At the GGA-PBEsol level, rock-salt NaH shows a cell length a of 4.791 Å. Measurements on NaH (Fm-3m) find a = 4.89 Å (rock salt).
At the GGA-PBE level, ζ′-Ag2Ga shows a cell length a of 7.805 Å, a c-axis lattice parameter of 2.948 Å, a calculated density of 9.142 g/cm^3, a mean nearest-neighbor separation of 2.762 Å and a minimum distance between any two atoms of 2.719 Å.
According to LDA, an atomically thin sheet of H2CdO2 has a cell length a of 3.465 Å and a thickness d from the bottommost to the topmost atom of 4.116 Å.
At the r²SCAN level, pyrochlore La2Ti2O7 [Fd-3m, no. 227] shows a cell length a of 10.43 Å, a calculated density of 5.685 g/cm^3, a mean nearest-neighbor separation of 2.065 Å and a mean Ti–neighbor distance (6 nearest neighbors) of 1.992 Å. As measured, La2Ti2O7 (P21) has a density of 5.6 g/cm³.
According to GGA-PBE, W substituting for Ta (site 1 of 2) in TaNb2N3 [Cm, no. 8] (25% W) has a cell length a of 10.70 Å, a b lattice parameter of 2.911 Å, a c-axis lattice parameter of 8.715 Å, a mean distance between the dopant and its 6 nearest neighbours of 2.205 Å and a per-atom volume change ΔV/V0 of -0.536 %.
At the GGA-PBE level, F substituting for O (next to 2 Si and 1 Ti) in TiSiO4 [Cmmm, no. 65] (25% F) shows a cell length a of 6.190 Å, a b lattice parameter of 6.698 Å, a c-axis lattice parameter of 2.842 Å, a mean distance between the dopant and its 3 nearest neighbours of 2.096 Å and a per-atom volume change ΔV/V0 of 5.413 %.
At the PBE+D3(BJ) level, TaSnSe4 [P2/m, no. 10] shows a cell length a of 5.909 Å, a b lattice parameter of 3.622 Å, a c-axis lattice parameter of 6.772 Å, a calculated density of 7.053 g/cm^3, a mean nearest-neighbor separation of 2.620 Å and a β angle of the conventional unit cell of 91.27 deg.
According to r²SCAN, Si substituting for P in B2NP [R3m] (1 in 7) has a cell length a of 2.891 Å, a c-axis lattice parameter of 14.59 Å, a mean distance between the dopant and its 4 nearest neighbours of 1.921 Å and a per-atom volume change ΔV/V0 of 0.044 %.